compound & space group & system & functional & result \\
\hline
MgCdSe$_{2}$ & Amm2, no. 38 & (100) biaxial strain, ε = -0.5% & HSE06 & longest distance from Cd to its first shell of neighbours 2.775 Å; strain normal to the (100) plane 0.316 % \\
Au$_{4}$Ag$_{2}$Cd$_{3}$ & C2/m, no. 12 & (010) biaxial strain, ε = -0.8% & r2SCAN & longest distance from Cd to its first shell of neighbours 3.056 Å; strain normal to the (010) plane 1.170 % \\